Computed values

Q: What does PBEsol give for LaIrNi2 in R3m?
A: The lowest zone-centre optic mode frequency (negative when imaginary) is 42.11 cm^-1.

Task: estimate the PBEsol result for orthorhombic BaRuY3 in Pmma, orthorhombic.
Answer: lowest zone-centre optic mode frequency (negative when imaginary) 51.82 cm^-1

Q: What does PET-OMAD-S (machine-learned potential) give for monoclinic CuLaSe3Sr in P21/m, monoclinic?
A: The lowest zone-centre optic mode frequency (negative when imaginary) is 37.05 cm^-1.

Task: estimate the PBEsol result for cubic ordered Mg0.5Zn0.5La in Fm-3m, cubic.
Answer: lowest zone-centre optic mode frequency (negative when imaginary) 92.90 cm^-1

Task: estimate the MACE-MPA-0 (machine-learned potential) result for orthorhombic Al8Ir2W in Immm, orthorhombic.
Answer: lowest zone-centre optic mode frequency (negative when imaginary) 99.44 cm^-1

Task: estimate the PBEsol result for tetragonal ordered Hf0.8Ti0.2N in I4/m, tetragonal.
Answer: lowest zone-centre optic mode frequency (negative when imaginary) 127.4 cm^-1

Q: What does PET-OMat-S+D3(BJ) (machine-learned potential) give for Li2HCl in R-3m?
A: The lowest zone-centre optic mode frequency (negative when imaginary) is 225.8 cm^-1.

Task: estimate the r2SCAN result for orthorhombic Bi2CaIn2Sn in Pmc21, orthorhombic.
Answer: lowest zone-centre optic mode frequency (negative when imaginary) 24.99 cm^-1

Task: estimate the MACE-MPA-0 (machine-learned potential) result for monoclinic Ba2BiNbO6 in C2/m, monoclinic.
Answer: lowest zone-centre optic mode frequency (negative when imaginary) 37.94 cm^-1

Task: estimate the PBEsol result for monoclinic Al3Ga8 in C2/m, monoclinic.
Answer: lowest zone-centre optic mode frequency (negative when imaginary) 42.94 cm^-1

Q: What does PET-OMat-S (machine-learned potential) give for tetragonal Al2CuNiRu in I4mm, tetragonal?
A: The lowest zone-centre optic mode frequency (negative when imaginary) is 135.6 cm^-1.

Task: estimate the r2SCAN result for Ir5Rh4Co in P4/mmm (remark: doubtful).
Answer: lowest zone-centre optic mode frequency (negative when imaginary) 58.97 cm^-1

Q: What does PBEsol give for tetragonal ordered Sr0.5Ca1.5Zn in P4/mmm, tetragonal?
A: The lowest zone-centre optic mode frequency (negative when imaginary) is 48.46 cm^-1.

Task: estimate the PET-MAD-S 1.6 (machine-learned potential) result for MgAu7Al2 in I4/mmm.
Answer: lowest zone-centre optic mode frequency (negative when imaginary) 40.10 cm^-1

Task: estimate the PET-OMAD-S (machine-learned potential) result for monoclinic ScTe3Y in P21/m, monoclinic.
Answer: lowest zone-centre optic mode frequency (negative when imaginary) 32.67 cm^-1

Q: What does PBEsol give for Hf5In in P4/mmm?
A: The lowest zone-centre optic mode frequency (negative when imaginary) is 50.39 cm^-1.

Task: estimate the PET-OMat-S (machine-learned potential) result for tetragonal Au4Pd2Sr in I4/mmm, tetragonal.
Answer: lowest zone-centre optic mode frequency (negative when imaginary) 44.84 cm^-1

Q: What does PBEsol give for MgZr3Pt2PdIn2 in Amm2?
A: The lowest zone-centre optic mode frequency (negative when imaginary) is 84.43 cm^-1.

Task: estimate the PBEsol result for rhombohedral AlLaPt4Zn2 in R-3m, rhombohedral.
Answer: lowest zone-centre optic mode frequency (negative when imaginary) 57.27 cm^-1

Task: estimate the PET-OMAD-S+D3(BJ) (machine-learned potential) result for monoclinic ordered GaTe0.5Se0.5 in C2/m, monoclinic.
Answer: lowest zone-centre optic mode frequency (negative when imaginary) 21.71 cm^-1

Task: estimate the r2SCAN result for MgLaIr2Ge2 in P-3m1.
Answer: lowest zone-centre optic mode frequency (negative when imaginary) 55.04 cm^-1

Q: What does MACE-MPA-0 (machine-learned potential) give for Cs2MnBr6 in Fm-3m?
A: The lowest zone-centre optic mode frequency (negative when imaginary) is 38.20 cm^-1.

Q: What does PBEsol give for rhombohedral ordered Ba0.5Ca0.5F in R-3m, rhombohedral?
A: The lowest zone-centre optic mode frequency (negative when imaginary) is 106.1 cm^-1.

Q: What does PBEsol give for cubic AlMnNiRu in F-43m, cubic?
A: The lowest zone-centre optic mode frequency (negative when imaginary) is 207.4 cm^-1.